Simulation summary

According to r2SCAN+rVV10, (2,4-dimethylpentadienyl)(ethylcyclopentadienyl)ruthenium adsorbed on Mo(110), with half a layer of O in threefold hollows (2×1) (adsorbed as the whole molecule, 0.89 per square nanometre) has a shortest bond from adsorbate H to surface Mo of 2.28 Å, a largest change in Ru-C bond length on adsorption of 0.039 Å and a largest change in C-H bond length on adsorption of 0.015 Å.

At the r2SCAN+rVV10 level, atomic H adsorbed on a free monolayer of MoSe2 (coverage 0.66 per nm²) shows a shortest bond from adsorbate H to surface Mo of 1.86 Å.